DFT results

compound; symmetry; case; method; remark; E_form [eV]
Pb₂MgS₃; Immm; neutral Pb monovacancy, vs. pure elements, 30 atoms/cell; HSE06 hybrid DFT; doubtful: it includes the strain energy of another functional's geometry; 2.41
ordered Mg₀.₂₅Zn₀.₇₅S₀.₇₅Te₀.₂₅; P3m1; neutral Te antisite on the S site (site 3 of 6), vs. pure elements, 48 atoms/cell; DFT (PBEsol); -; 0.85
NiV₇; Im-3m; neutral vanadium monovacancy (next to 2 Ni and 6 V), 32-atom supercell, Ni-rich conditions; MACE-MPA-0 (machine-learned potential); -; 2.36
Mg₄RbSb₃; R-3m; neutral Mg monovacancy (4-fold site), vs. pure elements, 32 atoms/cell; HSE06 hybrid DFT; doubtful: it includes the strain energy of another functional's geometry; 2.40